Calculated properties

Calculations on Tb6Ni2Ga (No. 71) with r²SCAN yield a σ_abs/V for a small spherical nanoparticle in water at λ = 400–700 nm of 17 μm²/μm³ and a σ_abs/V for a small spherical nanoparticle in water at λ = 700–1350 nm of 5.0 μm²/μm³. With r²SCAN+U shifted to the HSE06 gap, we obtain for Na4Ni3Sb2O10 (No. 12) an energy at which direct absorption first reaches 1 per micrometre of 4.66 eV, a theoretical offset of the absorption onset above the band gap of 0.90 eV, an energy at which direct absorption first reaches 10 per micrometre of 5.29 eV, a 589 nm absorption coefficient due to k-conserving transitions of 0.00 per μm and a theoretical maximum power conversion efficiency of a 0.5 μm thick solar cell from direct absorption of 0.0 %. With r²SCAN+rVV10 shifted to the HSE06 gap, we obtain for RuW2Te4 (No. 1) a theoretical offset of the absorption onset above the band gap of 0.26 eV, an energy at which direct absorption first reaches 10 per micrometre of 1.00 eV, a 589 nm absorption coefficient due to k-conserving transitions of 30 per μm and a theoretical maximum power conversion efficiency of a 0.5 μm thick solar cell from direct absorption of 13.9 %. With r²SCAN, we obtain for BaWN3 (No. 1) an electron effective mass at 3° from the a axis of 0.61 m_0, an electron effective mass along an axis tilted 9 degrees from [011] of 2.4 m_0 and an electron effective mass along an axis tilted 11 degrees from [01−1] of 28 m_0.